Relaxed structures from a DFT study of the reaction Rh(CH2CHCH2)(CO)2* → Rh(CH2CHCH2)(CO)* + CO* on Si-terminated MnP-type RhSi(011) (axes b < a < c) precovered with 3.8 CH2CHCH2 per nm²

They can include metastable forms and reference structures, such as a clean host or a free molecule. Learned potentials proposed many of the starting structures, and made any amorphous part.

A slab (C18H30Rh48Si48), relaxed in rev-vdW-DF2 with the first 48 atoms held:
144
Lattice="13.2151 0 0 -5.5688 11.9845 0 0 0 25" pbc="T T F"
Si 12.645 1.027 6
Si 5.431 1.414 6
Si 7.949 4.023 6
Si 0.735 4.41 6
Si 3.253 7.019 6
Si 9.255 7.406 6
Si -1.443 10.016 6
Si 4.559 10.403 6
Rh 10.353 0.718 6.726
Rh 1.421 2.201 6.726
Rh 5.657 3.714 6.726
Rh 9.94 5.197 6.726
Rh 0.961 6.71 6.726
Rh 5.244 8.194 6.726
Rh -3.735 9.707 6.726
Rh 0.548 11.19 6.726
Rh 3.475 0.243 6.992
Rh 7.711 1.756 6.992
Rh -1.221 3.239 6.992
Rh 3.015 4.752 6.992
Rh 7.298 6.235 6.992
Rh -1.681 7.748 6.992
Rh 2.602 9.231 6.992
Rh 6.838 10.744 6.992
Si 3.701 2.543 7.718
Si 9.702 2.93 7.718
Si -0.995 5.539 7.718
Si 5.006 5.926 7.718
Si 7.524 8.535 7.718
Si 0.31 8.922 7.718
Si 2.828 11.531 7.718
Si -4.386 11.918 7.718
Si 0.161 2.173 8.795
Si 6.162 2.559 8.795
Si 8.68 5.169 8.795
Si 1.466 5.556 8.795
Si 3.984 8.165 8.795
Si -3.23 8.552 8.795
Si -0.712 11.161 8.795
Si 5.289 11.548 8.795
Rh 6.848 0.35 9.521
Rh 11.084 1.863 9.521
Rh 2.152 3.346 9.521
Rh 6.388 4.859 9.521
Rh -2.544 6.343 9.521
Rh 1.692 7.856 9.521
Rh 5.975 9.339 9.521
Rh -3.004 10.852 9.521
Rh 8.427 2.913 9.737
Rh -0.454 4.384 9.738
Rh 8.056 7.386 9.72
Rh -0.947 8.934 9.727
Rh 7.565 11.92 9.711
Rh 4.249 1.441 9.757
Rh 3.74 5.913 9.802
Rh 3.35 10.369 9.784
Si 10.488 4.059 10.45
Si -0.294 6.726 10.403
Si 9.108 0.724 10.467
Si 1.944 1.077 10.455
Si 5.788 7.076 10.5
Si 8.237 9.713 10.478
Si 1.084 10.051 10.513
Si 4.385 3.739 10.557
Si 5.617 0.382 11.629
Si 6.918 3.818 11.627
Si 2.326 6.789 11.643
Si 11.663 0.787 11.678
Si 1.019 3.375 11.679
Si 9.448 6.395 11.703
Si 4.825 9.406 11.699
Si -2.449 9.771 11.717
Rh 3.313 0.104 12.153
Rh 7.147 6.144 12.231
Rh -1.728 7.539 12.186
Rh 6.853 10.571 12.211
Rh 7.615 1.608 12.349
Rh -1.338 3.124 12.279
Rh 9.196 4.099 12.341
Rh 0.283 5.591 12.332
Rh 0.711 1.096 12.419
Rh 8.809 8.572 12.409
Rh 4.098 11.609 12.407
Rh 4.982 2.524 12.493
Rh 2.967 4.629 12.53
Rh 4.563 7.136 12.469
Rh 2.525 9.114 12.467
Rh -0.155 10.109 12.468
Si 0.449 7.893 12.944
Si 9.93 1.917 13.167
Si -2.019 5.294 13.192
Si 2.719 2.131 13.3
Si 5.292 4.95 13.269
Si 6.569 8.334 13.315
Si -4.155 10.882 13.299
Si 1.774 11.354 13.25
C 7.249 2.277 14.413
H 0.867 4.147 14.398
C 5.875 2.744 14.532
H 7.967 3.082 14.614
C 11.698 3.143 14.559
H 2.001 6.202 14.563
H 4.118 10.298 14.637
C 1.929 4.093 14.655
C 2.608 5.308 14.686
H 3.693 7.87 14.688
C 2.849 8.569 14.695
C 3.087 9.937 14.754
H 5.175 2.003 14.945
C 10.592 2.161 14.925
H -0.526 2.781 14.857
H 7.468 1.4 15.026
C 5.704 4.166 14.979
C -1.791 4.6 14.953
C 2.396 2.752 15.093
C 2.063 10.955 15.119
H 1.934 8.194 15.164
C 6.512 8.559 15.241
C -3.636 10.693 15.151
H -2.574 11.005 15.164
H 6.983 11.717 15.176
H 10.993 1.212 15.306
H 3.522 5.443 15.261
H 6.618 4.58 15.425
H -0.921 5.075 15.438
H -3.609 9.611 15.39
H 7.485 9.029 15.461
H 5.742 9.308 15.491
H 1.619 2.174 15.611
H 10.553 4.704 15.62
H 1.184 10.526 15.619
H 9.879 2.564 15.662
H 3.314 2.784 15.696
H 4.886 4.281 15.7
H 2.498 11.766 15.718
H 7.145 6.579 15.925
C 6.351 7.326 16.049
C 7.555 11.869 16.098
C -4.401 11.434 16.203
H 12.626 0.394 16.926
C 5.345 7.067 16.894
H 4.544 7.79 17.067
H -3.868 11.608 17.148
H 5.301 6.136 17.461
